Calculated properties

We ran harmonic transition-state theory on RPBE//rev-vdW-DF2 on cyclo[C(CCH)CCHCHCH]* → cyclo[C(CCH)CCCHCH]* + H* on Ir(211) and found that its log10 k_f(200 °C) in s⁻¹ is 6.2, its log10 k_f(300 °C) in s⁻¹ is 7.6, its log10 k_f(400 °C) in s⁻¹ is 8.6 and its base-10 logarithm of the per-site reverse rate constant in s⁻¹ at 300 °C and unit coverages is 5.2.